crystal & symmetry & case & theory & remark & calculated energy band gap [eV] & experiment \\
\hline
TiNi2Si2 & P4/mbm & - & HSE06 & - & 0.00 & - \\
rhombohedral CoFe7 & R-3m & - & LDA & - & 0.00 & - \\
trigonal Ni2Pt3Ru & P3m1 & - & HSE06 & - & 0.00 & - \\
orthorhombic Pb2Ge3SeTe4 & Imm2 & - & evGW0@r2SCAN & - & 0.63 & - \\
YCo2Ge2 & I4/mmm & -1.5% biaxial strain in the (001) plane & HSE06 & - & 0.00 & - \\
BaSiO3 & R-3m & -1.2% biaxial strain in the (11-20) plane & LDA & - & 3.60 & - \\
monoclinic ordered Al2Se1.5S1.5 & Cm & uniaxial strain ∥ [001]: +0.5% & GW (G0W0 from r2SCAN) & - & 2.67 & - \\
triclinic TiZnO3 & P-1 & +2% (001) biaxial strain & PBEsol+U & - & 3.79 & unstrained TiZnO3 (R-3): band gap 3.1 eV \\
rhombohedral Sb2Se2Te & R3m & - & r2SCAN0 & doubtful: the step to a band edge, which was taken from another method's bands, may not hold here & 0.83 & - \\
rhombohedral Hg6CdSe5Te2 & R3m & - & LDA & - & 0.00 & - \\
tetragonal W2B & I4/mcm & - & HSE12s & - & 0.00 & band gap 0 eV (a metal, no gap) \\
Ta3Al & Cmcm & - & OFR2 & - & 0.00 & Ta3Al (phase not stated): band gap 0 eV (metallic, no gap) \\
tetragonal Al2InSb3 & I-4m2 & - & DD-r2SCANH & - & 1.52 & - \\
NbNi2 & Immm & - & r²SCAN & - & 0.00 & - \\
orthorhombic W2NbTiN4 & Amm2 & - & AM05 & - & 0.00 & - \\
RuSbS & P21/c & - & LDA & - & 0.98 & - \\